First-principles data

When InGaPBi (space group Pmm2, #25) is calculated with MACE-MPA-0 (machine-learned potential) (remark: doubtful: it relaxed to a cell whose proportions differ from the given one's by over 8%), the lowest optical phonon at the zone centre (negative if imaginary) is 50.15 cm⁻¹. We ran DFT (PBE) on TlNbO4 (space group Cmmm, #65) and found that its lowest optical phonon at the zone centre (negative if imaginary) is -113.6 cm⁻¹. When FeMnPdNi (space group Pmmm, #47) is calculated with MACE-MPA-0 (machine-learned potential), the lowest optical phonon at the zone centre (negative if imaginary) is 147.4 cm⁻¹. We ran SevenNet-0+D3(BJ) (machine-learned potential) on Ru4Ge3Si (space group R3, #146) and found that its lowest optical phonon at the zone centre (negative if imaginary) is 85.34 cm⁻¹.